[rev-vdW-DF2] Hf2TiS3Se3 [R3]: absorption edge at α = 10 μm⁻¹ = 1.035 eV, R(589 nm) = 37.37 %, 589 nm refractive index = 2.439, imaginary part of the refractive index at 589 nm = 1.937, 193 nm refractive index = 1.939, imaginary part of the refractive index at 193 nm = 1.959
[TASK] ramsdellite-type TiO2: absorption edge at α = 10 μm⁻¹ = 3.800 eV, R(589 nm) = 17.18 %, 589 nm refractive index = 2.416, imaginary part of the refractive index at 589 nm = 0.000, 193 nm refractive index = 2.034, imaginary part of the refractive index at 193 nm = 1.095 [lab value: TiO2 (phase not stated): refractive index = 2.7 (at 632 nm, 298 K)]
[mBJ] Sn4Hg2S3Te3 [Pm]: absorption edge at α = 10 μm⁻¹ = 1.433 eV, R(589 nm) = 47.74 %, 589 nm refractive index = 3.943, imaginary part of the refractive index at 589 nm = 2.398, 193 nm refractive index = 1.389, imaginary part of the refractive index at 193 nm = 1.781
[HSE06] Cu2ZnSiSe4 [Fmm2]: absorption edge at α = 10 μm⁻¹ = 2.798 eV, R(589 nm) = 23.00 %, 589 nm refractive index = 2.835, imaginary part of the refractive index at 589 nm = 0.145, 193 nm refractive index = 2.491, imaginary part of the refractive index at 193 nm = 1.660
[r²SCAN] Pb3O4 [Pbam]: absorption edge at α = 10 μm⁻¹ = 2.763 eV, R(589 nm) = 22.77 %, 589 nm refractive index = 2.820, imaginary part of the refractive index at 589 nm = 0.118, 193 nm refractive index = 1.911, imaginary part of the refractive index at 193 nm = 1.741 [lab value: Pb3O4 (minium): refractive index = 2.42 (at 589 nm, single listed value)]
[HSE06] AgLiCdSiSe2S2 [P1]: absorption edge at α = 10 μm⁻¹ = 3.800 eV, R(589 nm) = 16.63 %, 589 nm refractive index = 2.377, imaginary part of the refractive index at 589 nm = 0.000, 193 nm refractive index = 2.275, imaginary part of the refractive index at 193 nm = 1.419
[r²SCAN] YBiMo2N6 [C2/c]: absorption edge at α = 10 μm⁻¹ = 2.350 eV, R(589 nm) = 33.34 %, 589 nm refractive index = 3.729, 193 nm refractive index = 2.006, imaginary part of the refractive index at 193 nm = 2.004
[HSEsol] tetragonal Cu2CdGeSe4: absorption edge at α = 10 μm⁻¹ = 1.797 eV, R(589 nm) = 33.51 %, 589 nm refractive index = 3.374, imaginary part of the refractive index at 589 nm = 1.080, 193 nm refractive index = 2.147, imaginary part of the refractive index at 193 nm = 1.629
[r²SCAN+rVV10] Mg2AgGaSe2S2 [Fmm2]: absorption edge at α = 10 μm⁻¹ = 3.281 eV, R(589 nm) = 18.83 %, 589 nm refractive index = 2.533, imaginary part of the refractive index at 589 nm = 0.000, 193 nm refractive index = 2.557, imaginary part of the refractive index at 193 nm = 1.512
[LDA] ullmannite-type IrSbSe [P2_13]: absorption edge at α = 10 μm⁻¹ = 1.688 eV, R(589 nm) = 52.31 %, 589 nm refractive index = 5.720, imaginary part of the refractive index at 589 nm = 1.679, 193 nm refractive index = 1.556, imaginary part of the refractive index at 193 nm = 2.458
[HSE06] YGa3Al2N6 [P2]: absorption edge at α = 10 μm⁻¹ = 4.700 eV, R(589 nm) = 15.36 %, 589 nm refractive index = 2.289, imaginary part of the refractive index at 589 nm = 0.000, 193 nm refractive index = 3.039, imaginary part of the refractive index at 193 nm = 0.872
[TPSS] RbAlS2 [C2/c]: absorption edge at α = 10 μm⁻¹ = 4.706 eV, R(589 nm) = 10.91 %, 589 nm refractive index = 1.986, imaginary part of the refractive index at 589 nm = 0.000, 193 nm refractive index = 2.453, imaginary part of the refractive index at 193 nm = 1.176
[PBEsol] Si2N2O [Cmc21]: absorption edge at α = 10 μm⁻¹ = 6.395 eV, R(589 nm) = 9.641 %, 589 nm refractive index = 1.901, imaginary part of the refractive index at 589 nm = 0.000, 193 nm refractive index = 2.565, imaginary part of the refractive index at 193 nm = 0.162 [lab value: refractive index = 1.855 (sinoite, at 589 nm, greatest principal value)]
[TASK] Ag3VS3Se [R3m]: absorption edge at α = 10 μm⁻¹ = 1.660 eV, R(589 nm) = 20.59 %, 589 nm refractive index = 2.508, imaginary part of the refractive index at 589 nm = 0.572, 193 nm refractive index = 1.771, imaginary part of the refractive index at 193 nm = 0.582
[HSE06] MoSiGe [P3_212]: absorption edge at α = 10 μm⁻¹ = 1.460 eV, R(589 nm) = 56.25 %, 193 nm refractive index = 2.909, imaginary part of the refractive index at 193 nm = 3.607
[B3LYP] Lu2InF7 [Cmmm]: absorption edge at α = 10 μm⁻¹ = 6.045 eV, R(589 nm) = 5.278 %, 589 nm refractive index = 1.597, imaginary part of the refractive index at 589 nm = 0.000, 193 nm refractive index = 2.195, imaginary part of the refractive index at 193 nm = 0.413
[r²SCAN] Ag2ZnCoTeO6 [C2]: absorption edge at α = 10 μm⁻¹ = 3.685 eV, R(589 nm) = 13.92 %, 589 nm refractive index = 2.187, imaginary part of the refractive index at 589 nm = 0.074, 193 nm refractive index = 1.720, imaginary part of the refractive index at 193 nm = 1.052
[GW (G0W0 from r²SCAN)] MgGeP2 [Fdd2]: absorption edge at α = 10 μm⁻¹ = 2.995 eV, R(589 nm) = 26.93 %, 589 nm refractive index = 3.157, imaginary part of the refractive index at 589 nm = 0.000, 193 nm refractive index = 2.027, imaginary part of the refractive index at 193 nm = 2.586
[PBEsol] CsRbLiSb [P21/m]: absorption edge at α = 10 μm⁻¹ = 1.728 eV, R(589 nm) = 39.45 %, 589 nm refractive index = 3.735, imaginary part of the refractive index at 589 nm = 1.502, 193 nm refractive index = 0.999, imaginary part of the refractive index at 193 nm = 0.879
[HSE06] MgZnHf2N4 [C2]: absorption edge at α = 10 μm⁻¹ = 4.623 eV, R(589 nm) = 16.19 %, 589 nm refractive index = 2.346, imaginary part of the refractive index at 589 nm = 0.000, 193 nm refractive index = 2.699, imaginary part of the refractive index at 193 nm = 1.405
[B3PW91] NaMg2InSe4 [Ama2]: absorption edge at α = 10 μm⁻¹ = 3.807 eV, R(589 nm) = 14.44 %, 589 nm refractive index = 2.226, imaginary part of the refractive index at 589 nm = 0.000, 193 nm refractive index = 2.645, imaginary part of the refractive index at 193 nm = 1.244
[PBEsol] Ag3TeSe2SF [Cm]: absorption edge at α = 10 μm⁻¹ = 1.310 eV, R(589 nm) = 28.45 %, 589 nm refractive index = 2.892, imaginary part of the refractive index at 589 nm = 1.010, 193 nm refractive index = 2.154, imaginary part of the refractive index at 193 nm = 1.367
[r²SCAN] Sn2ZnO3 [Pmn2_1]: absorption edge at α = 10 μm⁻¹ = 1.958 eV, R(589 nm) = 27.09 %, 589 nm refractive index = 2.952, imaginary part of the refractive index at 589 nm = 0.760, 193 nm refractive index = 1.681, imaginary part of the refractive index at 193 nm = 1.039
[MVS] HgS [Pmn2_1]: absorption edge at α = 10 μm⁻¹ = 2.684 eV, R(589 nm) = 24.25 %, 589 nm refractive index = 2.934, imaginary part of the refractive index at 589 nm = 0.125, 193 nm refractive index = 1.848, imaginary part of the refractive index at 193 nm = 1.598 [lab value: HgS (phase not stated): refractive index = 2.85 (optical region)]